{"compound": "a-InGaZnO4 at a low density of 5.24 g/cm³", "system": "O atom (neighbours Ga at 1.87 Å (which has 4 O), Zn at 1.96 Å (4 O), In at 2.04 Å (5 O)), no defects, quench #3, broadening = 1 eV, energy calibrated to expt. ZnO peak", "method": "LAK with a full core hole on r2SCAN geometries", "remark": "not checked against measurements; a learned potential made the glass", "O K-edge absorption cross section at the 1st of 5 peaks [Mb]": 1.02, "oxygen K-edge photoabsorption cross section at peak 2 of 5 [Mb]": 1.05, "oxygen K-edge X-ray absorption cross section at peak 3 of 5 [Mb]": 0.58, "O K-edge absorption cross section at the 4th of 5 peaks [Mb]": 0.37, "O K-edge absorption cross section at the 5th of 5 peaks [Mb]": 0.37}